Task: estimate the r2SCAN result for a Ga vacancy near the interface of a SiO2 layer on a GaN(1-100) substrate (1.5 Å into the GaN from interface 2, site bonded to 4 N) (remark: one site in one model; not converged with the cell's size; the same calculation in HSE06 missed its lab check).
Answer: energy of the -2/-3 transition level relative to the valence-band edge of GaN 2.14 eV

Task: estimate the r2SCAN result for an N vacancy with added H near the interface of Si3N4 on the polar faces of GaN (6.0 Å into the GaN from interface 2, the N face, (000-1), of GaN against Si3N4) (remark: one site in one model; the passivant doesn't stay bonded at the defect; the same calculation in HSE06 missed its lab check).
Answer: energy of the +2/0 transition level relative to the valence-band edge of GaN 1.60 eV

Q: What does r2SCAN give for the nitrogen-vacancy–fluorine complex near the interface of Al2O3-capped GaN(0001) (4.1 Å deep in GaN, interface 1, Ga-face (0001) GaN/Al2O3) (remark: one site in one model; the same calculation in HSE06 missed its lab check)?
A: The energy of the +2/0 transition level relative to the valence-band edge of GaN is 2.00 eV.

Q: What does TASK give for nitrogen vacancy near the Al2SiO5/GaN(0001) interface (4.1-Å depth in GaN relative to interface 1, (0001) (Ga-polar) GaN face adjoining Al2SiO5, bonded to 4 Ga atoms) (remark: one site in one model; one charge is only metastable; the same calculation in HSE06 missed its lab check)?
A: The energy of the +3/+2 transition level relative to the valence-band edge of GaN is -0.04 eV, the energy of the +3/+1 transition level relative to the valence-band edge of GaN is -0.11 eV and the energy of the +2/+1 transition level relative to the valence-band edge of GaN is -0.18 eV.

Q: What does HSE06 give for interstitial H near the interface of pseudomorphic Al0.5Ga0.5N on GaN(0001) (6.3 Å into the Al0.5Ga0.5N from interface 1, the Ga face, (0001), of GaN against Al0.5Ga0.5N, bonded to 1 Ga + 1 N at charge +1, bonded to 2 Al + 1 Ga at charge -1) (remark: one site in one model; its depth differs with its charge; this method missed its lab check)?
A: The energy of the +1/-1 transition level relative to the valence-band edge of GaN is 2.80 eV, the (+1/-1) charge transition level below the CBM of GaN is 0.41 eV, the energy of the +1/-1 transition level relative to the valence-band edge of Al0.5Ga0.5N is 3.03 eV and the (+1/-1) charge transition level below the CBM of Al0.5Ga0.5N is 1.12 eV.

Q: What does r2SCAN give for a Ga vacancy near the interface of pseudomorphic Al0.25Ga0.75N on GaN(0001) (6.2 Å into the GaN from interface 1, the Ga face, (0001), of GaN against Al0.25Ga0.75N, at a site bonded to 4 N) (remark: one site in one model; a metastable level in HSE06; a broken-symmetry spin state; the same calculation in HSE06 missed its lab check)?
A: The energy of the +1/0 transition level relative to the valence-band edge of GaN is 0.06 eV.

Task: estimate the r2SCAN result for an N vacancy with added H near the interface of HfO2 on GaN(0001) (1.5 Å into the GaN from interface 1, the Ga face, (0001), of GaN against HfO2) (remark: one site in one model; the passivant doesn't stay bonded at the defect; includes a wider rearrangement of the stack; its depth differs with its charge; the same calculation in HSE06 missed its lab check).
Answer: energy of the +4/+2 transition level relative to the valence-band edge of GaN 1.54 eV and energy of the +2/0 transition level relative to the valence-band edge of GaN 2.36 eV